Computed values

Crystal; Space group; Functional; Result; experiment
HfSiO4; Cmmm; vdW-DF; formation energy per atom -3.15 eV per atom; HfSiO4 (hafnon (zircon structure), I41/amd): formation enthalpy = -2050.6 kJ/mol (298 K, drop solution calorimetry)
MoTi₂N₃; P3̄m1, #164; optB86b-vdW; density of states within about 0.2 eV of the Fermi energy 0.510 states/eV per atom; -